DFT results

crystal; system; functional; remark; quadrupole interaction constant C_Q of the ⁷¹Ga nucleus [MHz]
amorphous InGaZnO4 of low density (5.24 g/cm³); "Ga atom (bonded to 4 O; 3.75 Å from the defect) at interstitial H (charge -1; as H on metal; nearest metals In at 1.9 Å, In at 2.1 Å, Ga at 3.1 Å, Ga at 3.1 Å and Zn at 3.4 Å)"; HSE06 on r2SCAN geometries; "such values missed their lab check; a learned potential made the glass; usually not the lowest form at this charge"; -9.3